At the r2SCAN meta-GGA level, monoclinic BiCuTe in C2/c, No. 15 (lattice parameters set to AuBiTe values) (remark: doubtful: two programs disagree under PBEsol) shows a ⟨d⟩ from the Cu site to its 6 NNs of 2.927 Å. According to HSE06 hybrid DFT, monoclinic Bi₃CuNa₂S₈Zr in C2/m, No. 12 has a ⟨d⟩ from the Cu site to its 6 NNs of 2.761 Å.